First-principles data

At the LDA level, Na3Ca3Sb2Bi (space group P-62m, no. 189) shows a calculated Eg of 0.55 eV.

At the r²SCAN+rVV10 level, the BaMnPtO6 (11-20) surface (space group P312, no. 149) (7.7 Å thin film) shows a calculated Eg of 0.00 eV.

At the HSE level, the URh2Ge2 (100) surface (space group P4/nmm, no. 129) (6.2 Å thin film) (remark: not the ground state) shows a calculated Eg of 0.00 eV. In experiments on bulk URh2Ge2 (phase not stated), the band gap is 0 eV (a metal, no gap).

According to HSE, the La4YSn3 (101) surface (space group I4/mcm, no. 140) (13.9 Å thin film) has a calculated Eg of 0.00 eV.

At the r²SCAN level, BaTa4O6 (space group P4/mmm, no. 123) shows a calculated Eg of 0.00 eV.

At the HSE level, Sr2RuH6 (space group Fm-3m) shows a calculated Eg of 3.67 eV.

At the HSE level, the (110) surface of Ir3Rh2 (space group I4/mmm) (5.7 Å film) shows a calculated Eg of 0.00 eV.

According to BLYP, MnAl3 (space group Fmmm, no. 69) has a calculated Eg of 0.00 eV. As measured, MnAl3 (phase not stated) has a band gap of 0 eV (metallic, no gap).

According to GGA-PBEsol, ordered Cs0.4Na0.6Br (space group C2/m, no. 12) has a calculated Eg of 3.92 eV.

At the HSE level, a slab model of the (110) surface of Zr8Sn (slab thickness ca. 14 Å, Miller indices {100} referred to the underlying cubic lattice) shows a calculated Eg of 0.00 eV.

At the HSE level, the Ti8Ta6Al (0001) surface (space group R-3, no. 148) (11.2 Å thin film) shows a calculated Eg of 0.00 eV.

According to HISS, a slab model of the (10-10) surface of Au5Al (~13 Å thick ({11-20} of the parent hexagonal lattice), outermost Au replaced by Ag) has a calculated Eg of 0.00 eV.